low-density amorphous InGaZnO4 (5.53 g/cm³), O atom (bonded to 2 In and 2 Zn; 2.71 Å from the defect) at interstitial H (charge -1; as H on metal; nearest metals Ga at 1.6 Å, In at 2.5 Å, In at 2.5 Å, Zn at 2.6 Å and Ga at 2.6 Å) | DFT-r2SCAN (remark: not checked against measurements; a learned potential made the glass; usually not the lowest form at this charge; without the cell's charged background, about 0.2 eV higher per unit of positive charge; with the core hole its sign may differ) | initial-state contribution to the O 1s binding energy shift from the average over O atoms in the defect-free film: 0.14 eV | ΔEB(O 1s, initial state) with respect to the same site in the defect-free cell: 0.13 eV